Simulation summary

We ran rev-vdW-DF2 on the band of the O-H stretch of weakly hydrogen-bonded OH bonded to Si (6 modes per cell) at the reacting site after the step O-H* + MoO2Cl2 → O-MoO2Cl* + HCl on 4H-SiC(0001), with one OH on each top Si atom (1.0 nm² cell) (remark: an idealized termination; the product may have lower forms) and found that its mean internuclear distance r of the bonds taking part in the stretch is 0.980 Å.

We ran GGA-PBEsol on the band of the O-H stretch of hydrogen-bonded OH bonded to Si (one mode per cell) at the reacting site after the step O-H* + SiMe3(NMe2) → O-SiMe3* + HNMe2 on β-Si₃N₄(0001) with 6.0 OH/nm² and 6.0 NH/nm² (1.5 nm² cell) (remark: the product may have lower forms) and found that its mean internuclear distance r of the bonds taking part in the stretch is 1.000 Å.

We ran rev-vdW-DF2 on the band of the O-H stretch of OH bonded to Al (one mode per cell) at the reacting site before the step O-H* + SiMe3(NMe2) → O-SiMe3* + HNMe2 on hydroxylated α-Al₂O₃(1-102) surface with 4.1 terminal and 4.1 bridging OH groups per nm² (1.2 nm² cell) and found that its mean internuclear distance r of the bonds taking part in the stretch is 0.969 Å.

We ran r2SCAN+rVV10 on the band of the Si-O stretch of O bonded to Al and Si (mixed with the Al-O stretch of O bonded to Al and Si; one mode per cell) at the reacting site after the step Al-O-H* + Hf(NMe2)4 → Al-O-Hf(NMe2)3* + HNMe2 (earlier: AlMe3 monomer binds at O-H and loses Me as CH4, then H2O replaces the grafted group's Me with OH, releasing CH4 (twice)) on hydroxylated (101) face of α-cristobalite SiO₂ with 4.9 OH nm⁻² present as single silanols (1.6 nm² cell) (remark: the product may have lower forms) and found that its mean internuclear distance r of the bonds taking part in the stretch is 1.592 Å, its Cartesian harmonic force constant k coupling the two atoms along their bond is 31.3 eV/Å² and its weight of the assigned motion in the band is 72 %.